Calculated properties

## [Ta(C5H8NO4)(OH)4(H2O)] species in an aqueous medium, octahedral, singlet, ligand bound by 1 carboxyl O, protonated at amine N; ligand, in any protonation state: L-glutamate
ωB97M-V/SMD//B3LYP-D4 with no outer waters results
intrinsic atomic orbital (IAO) charge of the Ta atom: 2.00 e
intrinsic atomic orbital charge on the L-glutamate ligand: -0.55 e
average intrinsic atomic orbital (IAO) charge per OH ligand: -0.39 e
OH2 ligand group charge from intrinsic atomic orbital analysis: 0.11 e
partial charge on the most positive H atom from intrinsic atomic orbital analysis: 0.434 e

## bare 4H-SiC(11-20), surface C atom (bonded to 3 Si, and to In of the adsorbate; level with the adsorbate-free surface's top heavy atom) beside reacted InMe3 (split into CH3In (on C and Si), CH3 (on Si) and CH3 (on C)), coverage 0.93 per nm²
HSE06 ΔSCF on r2SCAN+rVV10 geometries results
remark: its lab check passed, but had no case like this; other products may be lower
C 1s core ionization energy (relative to the vacuum level of the surface with no adsorbate, calibrated using one experimental peak): 288.14 eV
C 1s chemical shift referenced to the substrate's own C 1s line: 0.25 eV